We ran BLYP on Ni3Mo2NbTi6 (Cmmm) and found that its theoretical band gap is 0.00 eV.

We ran r2SCAN+SOC on Nb3HfP2 (I4mm) and found that its theoretical band gap is 0.00 eV.

When CoAuO2 (R-3m) is calculated with r2SCAN+rVV10, the theoretical band gap is 0.55 eV.

When CsGeTlCl6 (P312) is calculated with PBEsol, the theoretical band gap is 1.48 eV.